DFT results

Within r2SCAN meta-GGA, orthorhombic HoCoGe [Pnma] is found to have a root-mean-square displacement of holmium atoms along a at 298 K of 0.074 Å, an rms displacement of Ho along the b axis at 298 K of 0.074 Å, a 298 K rms displacement ⟨u_c²⟩^(1/2) of holmium atoms of 0.077 Å, a root-mean-square displacement of cobalt atoms along a at 298 K of 0.084 Å, an rms displacement of Co along the b axis at 298 K of 0.077 Å and a 298 K rms displacement ⟨u_c²⟩^(1/2) of cobalt atoms of 0.080 Å.